DFT results

1. CH₃ adsorbed on TiN(111) terminated by a NH monolayer that continues the N sublattice, coverage 1.08 per nm², reacted: CH4 (with H from the surface, unbound): vdW-DF2 (remark: not checked against measurements; an idealized termination; other products may be lower) reactive adsorption energy from the gas (negative if exothermic) -2.08 eV
2. face-centered cubic Au, diffusion of the Zr(Au)-V(Au) complex, path: the lowest for long-range travel: PBEsol (remark: this method missed its lab check) lowest principal value of the saddle's elastic dipole less the ground state's orientation average (positive if it expands the crystal) -0.4 eV, middle principal value of the saddle's elastic dipole less the ground state's orientation average (positive if it expands the crystal) 0.8 eV, highest principal value of the saddle's elastic dipole less the ground state's orientation average (positive if it expands the crystal) 6.6 eV
3. Si₂ON₂ [Cmc2₁], Tiᵢ center: DD-RSH-CAM distance from the Ti atom to its nearest neighbour, O (charge +3) 2.08 Å, distance from the Ti atom to its nearest neighbour, O (charge +2) 2.18 Å, distance from the Ti atom to its nearest neighbour, O (charge +1) 2.23 Å, distance from the Ti atom to its nearest neighbour, N (charge -1) 2.30 Å, distance from the Ti atom to its nearest neighbour, O (charge -3) 1.94 Å
4. Re(0001) with 3.8 O per nm² on its terrace, etch step *ReO + *O → ReO2(g) (the Re is an adatom, and takes O from the terrace), 1.05 nm² cell: rev-vdW-DF2//r²SCAN+rVV10 (remark: not checked against measurements; the open-shell product is less sure) reaction energy (to the separated products) 5.60 eV, desorption energy of the gaseous product 5.41 eV, desorption energy of the gaseous product (from its lowest adsorbed form found) 5.89 eV
5. elementary step CH₃NH* + * → CH₃* + NH* on Rh(111): rev-vdW-DF2 (remark: not checked against measurements) reaction energy (each species adsorbed separately) -0.25 eV
6. β-Si3N4(0001) with 6.0 NH2 and 6.0 NH per nm², reaction N-AlMeCl* + NH3 → N-AlCl(NH2)* + CH4 (co-reactant's ligand exchange; following N-H* + AlMe2Cl → N-AlMeCl* + CH4; the grafted Al is bonded to one N and two NH2 of the surface), 1.50 nm² cell: transition-state theory on ωB97M-V//r²SCAN+rVV10 (remark: r2SCAN+rVV10 missed its lab check on barriers) log10 of the rate constant of crossing the barrier in s⁻¹ (from the adsorbed state, 300 °C) -0.5, log10 of the rate constant of crossing the barrier in s⁻¹ (from the adsorbed state, 400 °C) 1.4
7. diamond-cubic Ge, Pt(Ge) center, spin-polarized, total moment 1 μB at charge state +1 and 0 μB at charge state 0: HSE06 (remark: the spin is unsure) mass-weighted displacement ΔQ between the charge states (+1/0) 2.84 amu^½ Å, largest displacement of an atom between the charge states (+1/0) 0.11 Å
8. Ni(CO)(OH₂)⁻ + CO dissociation channel of gas-phase Ni(CO)₂(OH₂)⁻ (a loose complex of fragments): ωB97M-V//ωB97X-D3(BJ) (remark: not checked against measurements; the double hybrid and the other functionals disagree) dissociation energy at 0 K 1.36 eV
9. HfO₂:Ca,Nb (3.12 and 6.25 cat%, respectively) in the monoclinic P21/c phase, relaxed lattice parameters and positions (zero stress), one Hf₂₉Nb₂CaO₆₄ SQS, no configurational averaging: PBEsol (remark: not checked against measurements) shortest edge of the pseudocubic cell 5.097 Å, middle edge of the pseudocubic cell 5.175 Å, longest edge of the pseudocubic cell 5.272 Å
10. surface reaction Ru(C₂H₅)F₄* + H* ⟶ RuF₄* + C₂H₆* on the Ru(0001) slab: RPBE//rev-vdW-DF2 (remark: only an estimate, as no saddle converged) activation barrier from the separately adsorbed reactants 0.84 eV
11. amorphous InGaZnO_x (In/Ga/Zn molar ratio 2/1/3), 90 O atoms, no defects, quench #1: LAK on r²SCAN geometries (remark: such values missed their lab check; a learned potential made the glass) mean size of the quadrupole coupling C_Q of ¹⁷O (over all) 2.76 MHz, mean size of the quadrupole coupling C_Q of ¹⁷O (over the 21 bonded to 3 metals) 4.02 MHz, mean size of the quadrupole coupling C_Q of ¹⁷O (over the 68 bonded to 4 metals) 2.39 MHz
12. O interstitial in amorphous In-Ga-Zn-O (In:Ga:Zn = 2:3:1), peroxo species when q = 0, r(O–In) = 2.11, 2.17 Å and, for the partner atom, r(O′–In) = 2.12, 2.12 Å: HSE06 (relaxed in HSE06) (remark: a learned potential made the glass; not checked against measurements, and a related check on crystals missed; one site in one model) transition level above valence band (0/-2) 1.23 eV
13. electron-induced heterolytic dissociation Mo(CO)₂(N₂) → Mo(CO)₂⁻ + N₂⁺ in the gas phase: PBE0-D3(BJ)//ωB97X-D3(BJ) (remark: not checked against measurements) thermochemical threshold energy at 0 K 15.84 eV
14. boron–calcium neutral-atom pair in isolation, zero of energy at infinitely separated atoms, lowest electronic state obtained: scalar-relativistic PBE0 (remark: not checked against measurements) interaction energy (0.1 Å apart) 7533.2 eV, interaction energy (0.125 Å apart) 5306.8 eV, interaction energy (0.15 Å apart) 3936.7 eV, interaction energy (0.2 Å apart) 2373.3 eV, interaction energy (0.25 Å apart) 1522.2 eV, interaction energy (0.3 Å apart) 1015.7 eV
15. the gas-phase ion-pair formation e⁻ + Mo(C2H4)(CO) → Mo(C2H4)⁻ + CO⁺ + e⁻: r²SCAN-D4//ωB97X-D3(BJ) (remark: not checked against measurements; a ground state's spin is unsure) thermochemical threshold energy at 0 K 14.89 eV
16. surface-hydroxylated m-HfO₂(001) having 7.6 bridging hydroxyls (OH) per nm² and then taking up 0.9 HCl/nm², surface area of 1.05 nm² per cell: HSE06//r²SCAN+rVV10 highest occupied level of the slab (relative to vacuum) -7.78 eV, lowest unoccupied level of the slab (relative to vacuum) -1.95 eV
17. an intermediate of the gas-phase ligand exchange Al(CH3CH(CH3)O)(CH3)2 + BH3 → AlH(CH3)2 + BH2OCH(CH3)2, singlet, with both the old and the new bonds: r²SCAN-D4//ωB97X-D3(BJ) (remark: not checked against measurements) enthalpy at 298 K relative to the separated reactants -162.0 kJ/mol
18. gaseous TaCl4: PBE0-D3(BJ) dipole moment 0.00 D, HOMO energy -5.84 eV, calculated HOMO-LUMO gap 2.72 eV, zero-point energy 12.6 kJ/mol, standard entropy at 298 K 382 J/(mol K)
19. OH-terminated amorphous TiO₂ (4.1 OH nm⁻²), reaction O-H* + Ru(EtCp)2 → O-Ru(EtCp)* + EtCpH (Ru(EtCp)2 = bis(ethylcyclopentadienyl)ruthenium) at a full inhibitor layer of trimethoxy(propyl)silane (bound by Si(nPr)(OMe)3 + H* → SiC5H13O2* + CH4O; 2.0 per nm²), less one molecule per cell,, 1.46 nm² periodic slab, gas held at 10 Pa: transition-state theory on r²SCAN+rVV10 (remark: not checked against measurements; one patch of a glass that a learned potential made; with estimated vibrations) Arrhenius activation energy of the reaction from the adsorbed state (250 °C) 1.74 eV, log10 of the prefactor of the reaction from the adsorbed state in s⁻¹ (250 °C) 13.0, log10 of the rate constant of the reaction from the adsorbed state in s⁻¹ (250 °C) -3.7, log10 of the reverse rate constant in s⁻¹ (250 °C) 5.2, Arrhenius activation energy of desorption of the gaseous product (250 °C) 1.64 eV, log10 of the prefactor of desorption of the gaseous product in s⁻¹ (250 °C) 18.3
20. amorphous In-Ga-Zn oxide (In:Ga:Zn = 1:2:1), O atom (bonded to 2 In and 2 Zn; 3.90 Å from the defect) at an O vacancy holding two H (charge 0; as two H on metals; the missing O was bonded to 1 In, 2 Ga and 1 Zn; nearest metals Zn at 1.9 Å, Ga at 2.0 Å, In at 2.2 Å, Ga at 3.0 Å and Ga at 3.2 Å): HSE06 on r²SCAN geometries (remark: such values missed their lab check; a learned potential made the glass; includes a lasting rearrangement of the glass) quadrupole coupling C_Q of ¹⁷O -1.81 MHz
21. vacuum-separated HfO₂ (1̄11) slab containing 6 cation layers and constructed from the monoclinic structure (space group P21/c), bare, defects per 44 Å²: 2 Lu on Hf and 1 V_O, dopant position: cation layer 1 (surface): PBEsol on r²SCAN+rVV10 geometries (remark: not checked against measurements) solution energy (taking up bixbyite Lu2O3 and giving off monoclinic HfO2) -0.159 eV per Lu, change on doping in the vacuum-level step (face near the dopants minus far face) -0.87 eV
22. Nb [Im3̄m], free-standing (111) nanofilm (thickness 1.15 nm), 12 ML thick: PBEsol on rescaled r²SCAN geometries (remark: this method missed its lab check on elements' work functions) work function 3.93 eV
23. gas-phase reaction Rh(hfac)(CO)2 + H2 → RhH(CO)2 + Hhfac, hfac: hexafluoroacetylacetonato: CCSD(T)//PBE0-D3(BJ) (remark: not checked against measurements; the saddle lies below the separated products; oxidative addition wasn't searched) activation enthalpy at 298 K (one step, from separated reactants) 113.5 kJ/mol
24. periclase (MgO), As(Mg) center: DD-RSH-CAM highest stable charge 3 e, lowest stable charge -3 e
25. cyclo[C(CH₂CH₃)CH₂CH₂CH₂CHCH]* + * → cyclo[C(CH₂CH₃)CH₂CH₂CHCHCH]* + H* over Mo(111): optB88-vdW//rev-vdW-DF2 (remark: the same calculation in rev-vdW-DF2 missed its lab check) activation barrier from the adsorbed reactant 0.28 eV
26. antipolar orthorhombic (Pbca) HfO2 with Si on 6.25% of the cation sites, clamped to the polar phase's (001) plane at +2% biaxial strain, in its own lowest orientation, one quasi-random Hf30Si2O64 cell: r2SCAN (remark: not checked against measurements) energy relative to the monoclinic film 121.3 meV per formula unit
27. an adlayer of CH3O on Al-terminated θ-CuAl2(001), 1.46 nm² cell: rev-vdW-DF2 (remark: not checked against measurements; lies above a mixture of thinner and denser layers in rev-vdW-DF2) mean formation energy per adsorbate (4.1 per nm², against CH4(g), H2O(g) and H2(g)) -0.35 eV, mean formation energy per adsorbate (6.8 per nm², against CH4(g), H2O(g) and H2(g)) -0.35 eV
28. CH₂F₂ on the (211) surface of iridium: r²SCAN+rVV10//rev-vdW-DF2 (remark: the same calculation in rev-vdW-DF2 missed its lab check on binding energies) harmonic free energy of adsorption at 10 Pa (200 °C) 0.65 eV, harmonic free energy of adsorption at 10 Pa (300 °C) 0.86 eV, harmonic free energy of adsorption at 10 Pa (400 °C) 1.07 eV
29. WSi₂ [I4/mmm], freestanding nanowire (growth direction [110], diameter 1.65 nm), 72 atoms per unit cell, composition W₂₄Si₄₈: PBEsol on rescaled r²SCAN geometries (remark: not checked against measurements) excess energy over the bulk crystal (0 K) 0.557 eV/atom, excess energy per nominal surface area (0 K) 2.74 J/m²
30. silanol-terminated SiO₂(101) in the α-cristobalite structure, αOH = 4.9 OH/nm² (single silanols only), reaction O-TaCl4* + AlMe3 → O-TaMeCl3* + AlMe2Cl (ligand swap with a co-reactant; following O-H* + TaCl5 → O-TaCl4* + HCl; the grafted Ta is bonded to one O and one OH of the surface), A = 1.63 nm² per surface cell: transition-state theory on HSE06-D3(BJ)//r²SCAN+rVV10 (remark: not checked against measurements; the products lie above the transition state) log10 of the rate constant of crossing the barrier in s⁻¹ (from the adsorbed state, 100 °C) 9.1, log10 of the rate constant of crossing the barrier in s⁻¹ (from the adsorbed state, 200 °C) 9.7, log10 of the rate constant of crossing the barrier in s⁻¹ (from the adsorbed state, 300 °C) 10.1, log10 of the rate constant of crossing the barrier in s⁻¹ (from the adsorbed state, 400 °C) 10.4
31. alpha-Al2O3 [R-3c], Br on O's site, net spin 1 μB at charge +2 and 0 μB at charge +1, in a metastable form at charge +2: DD-r²SCAN (remark: one charge is never the lowest (negative U); such values missed their lab check) relaxation energy (charge +2, from the geometry of charge +1) 1.40 eV, relaxation energy (charge +1, from the geometry of charge +2) 2.40 eV
32. amorphous InGaZnO_x (In/Ga/Zn molar ratio 3/2/1), In atom (bonded to 5 O at 2.04 to 2.24 Å), no defects, quench #2: LAK on r²SCAN geometries (remark: such values missed their lab check, which had only other elements; a learned potential made the glass) quadrupole coupling C_Q of ¹¹⁵In -252 MHz